Simulation summary

## C2/c Ta2O5(110) on Fm-3m BaO(100)
r2SCAN+rVV10 with HSE06 band edges results
valence offset (film less substrate): -0.921 eV
conduction offset (film less substrate): 0.539 eV

## tetragonal InGaAs2(112) [zincblende (110)]/monoclinic BiScO3(010) heterojunction
r2SCAN+rVV10 with HSE06 band edges results
valence offset (film less substrate): 2.08 eV
conduction offset (film less substrate): -0.947 eV